Simulation summary

DFT-r2SCAN run on InGaZnO4 in P2/m, interstitial Ga, Ga and Zn ordered in rows, charge +1, on the In site with 6 O at 2.15 to 2.21 Å (remark: metastable, as the same atoms form a lower defect) finished: Q_In (Bader, single atom at r = 1.2 Å from the defect centre) = 1.29 e, Q_Ga (Bader, single atom at r = 1.2 Å from the defect centre) = 1.45 e, average Bader charge of 2 O atoms 2.3 Å from the defect center = -1.30 e, Q_O (Bader, single atom at r = 2.4 Å from the defect centre) = -1.30 e, average Bader charge of 2 O atoms 2.5 Å from the defect center = -1.29 e, Q_O (Bader, single atom at r = 2.6 Å from the defect centre) = -1.30 e